{"formula": "Si-H-terminated α-cristobalite SiO₂(101) (4.9 groups/nm²)", "case": "reaction Ru(PhEt)(Et-chd) → Ru(PhEt)* + Et-chd (with further changes of bonds; Ru(PhEt)(Et-chd) = (1-ethyl-1,4-cyclohexadiene)(ethylbenzene)ruthenium), 1.63 nm² surface unit cell", "xc": "ωB97M-V//r2SCAN+rVV10", "remark": "r2SCAN+rVV10 missed its lab check on barriers; a lower path may exist; from a constrained structure, not a true saddle", "reaction barrier from the adsorbed state [eV]": 1.43, "ΔE‡ relative to the separated reactants [eV]": 0.68}
{"formula": "W(110) + (2×1)-O(3-fold hollow) at θ = 1/2", "case": "reaction Ru(EtCp)2 → C14H17Ru* + H* (by C-H scission, with the H going to the surface's O; Ru(EtCp)2 = bis(ethylcyclopentadienyl)ruthenium), 1.13 nm² surface unit cell", "xc": "r2SCAN+rVV10", "remark": "this method missed its lab check on barriers", "reaction barrier from the adsorbed state [eV]": 0.47, "ΔE‡ relative to the separated reactants [eV]": -0.58}
{"formula": "pristine Cu(111)", "case": "reaction C4H7O2* → C4H7O* + O* at a full inhibitor layer of butanoic acid (bound by nPrCOOH → C4H7O2* + ½ H2; 6.1 per nm²), 1.48 nm² surface unit cell", "xc": "RPBE//r2SCAN+rVV10", "remark": "r2SCAN+rVV10 missed its lab check on layers' densities and losses", "barrier height [eV]": 2.43}
{"formula": "clean C54-TiSi₂(001)", "case": "reaction C2H5O* → C2H4 + OH* at a full inhibitor layer of ethanol (bound by EtOH → C2H5O* + H*; 5.1 per nm²), 1.57 nm² surface unit cell", "xc": "rev-vdW-DF2//r2SCAN+rVV10", "remark": "r2SCAN+rVV10 missed its lab check on layers' densities and losses; a lower path may exist; the slab has a lower form", "barrier height [eV]": 1.65}
{"formula": "amorphous MoO₃ with 4.1 OH/nm² (model of the native oxide on Mo)", "case": "reaction Mo(MeCp)(CO)2(NO) → Mo(CO)2(NO)* + MeCp* (Mo(MeCp)(CO)2(NO) = dicarbonyl(methylcyclopentadienyl)(nitrosyl)molybdenum), 1.46 nm² surface unit cell", "xc": "HSE06-D3(BJ)//r2SCAN+rVV10", "remark": "r2SCAN+rVV10 missed its lab check on barriers; a lower path may exist; a structure isn't fully relaxed; one patch of a glass that a learned potential made; the saddle may be that of another motion", "reaction barrier from the adsorbed state [eV]": 2.31, "ΔE‡ relative to the separated reactants [eV]": 1.25}
{"formula": "(-111) facet of monoclinic HfO₂ bearing 2.3 terminal and 2.3 bridging hydroxyl (OH) groups per square nanometer", "case": "reaction O-H* + RuO4 → O-RuO3(OH)*, 1.31 nm² surface unit cell", "xc": "optB88-vdW//r2SCAN+rVV10", "remark": "r2SCAN+rVV10 missed its lab check on barriers; a lower path may exist; the adsorbed and transition states count from slightly different forms of the surface; the reference surface relaxed to a lower form; the surface rearranged as it relaxed", "reaction barrier from the adsorbed state [eV]": 1.17}
{"formula": "clean TiN(100) surface", "case": "reaction RuCpEt(CO)2 → Ru(C5H5)Et(CO)* + CO* (RuCpEt(CO)2 = dicarbonyl(cyclopentadienyl)(ethyl)ruthenium) at a full inhibitor layer of butanethiol (bound by BuSH → C4H9S* + ½ H2; 5.6 per nm²), less one molecule per cell,, 1.78 nm² surface unit cell", "xc": "optB88-vdW//r2SCAN+rVV10", "remark": "not checked against measurements; a higher saddle may lie on the way; a spectator ligand has slipped on or left its metal; an unconfirmed saddle; its electronic state is in doubt; the inhibitors move aside, over an unknown barrier; the reference layer relaxed to a lower form", "reaction barrier from the adsorbed state [eV]": 2.96}
{"formula": "hydroxylated hexagonal La₂O₃(0001) (10.0 OH/nm²)", "case": "reaction C6H6N* + H* → aniline at a full inhibitor layer of aniline (bound by aniline + OH* → C6H6N* + H2O; 3.3 per nm²), 1.20 nm² surface unit cell", "xc": "ωB97M-V//r2SCAN+rVV10", "remark": "r2SCAN+rVV10 missed its lab check on layers' densities and losses; the slab has a lower form; the surface has many forms, and lower ones may exist", "barrier height [eV]": 0.91, "E_rxn, adsorbed final state [eV]": 0.56}